DFT results

With r2SCAN, we obtain for Ag1 Al1 Au4 (C2/m) a ⟨d_NN⟩ (Al site, 12-fold coordination) of 2.881 angstrom.
With PBEsol, we obtain for NiAgAl3 (Cm) a ⟨d_NN⟩ (Al site, 12-fold coordination) of 2.806 angstrom.
With r2SCAN, we obtain for AlIr2Cu21 (P2/m) a ⟨d_NN⟩ (Al site, 12-fold coordination) of 2.587 angstrom.
With r2SCAN, we obtain for Ag1 Al4 Cu1 (C2/m) a ⟨d_NN⟩ (Al site, 12-fold coordination) of 2.796 angstrom.
With r2SCAN, we obtain for Mg4In4Al (Cm) a ⟨d_NN⟩ (Al site, 12-fold coordination) of 3.134 angstrom.